Computed values

Within mBEEF, Nb$_4$TaC$_2$N$_3$ (space group P$\bar{6}$m2) is found to have a formation energy of -0.8 eV/atom.
Within r2SCAN+rVV10, YPt$_2$Si$_2$ (space group I4/mmm) is found to have a formation energy of -1.1 eV/atom.